First-principles data

1. (111) face of TiN with a full O adlayer, one-third H-capped, occupying the positions of the missing next N layer, C atom (bonded to 3 F and C; one of 2 alike) of intact adsorbed hexafluoroacetylacetone (enol), θ = 1.08 nm⁻²: r2SCAN on r2SCAN+rVV10 geometries (remark: an idealized termination; a bond of the surface opens) Bader charge of C (ground state) 1.76 e, Bader charge of C (with the core hole, counting its charge) 0.77 e, adsorbate's gain of Bader electrons with the core hole (which overstates the charge transfer) 0.53, range of the initial-state C 1s shifts over the like atoms (highest less lowest) 0.23 eV
2. the reaction SiH2CH2CHCH2* → SiHCH2CHCH2* + H* on Si-terminated MnP-type RhSi(011) (axes b < a < c): r2SCAN+rVV10//rev-vdW-DF2 (remark: the same calculation in rev-vdW-DF2 missed its lab check; no saddle was found on the path) energy of the proposed path's top above the adsorbed reactant 0.47 eV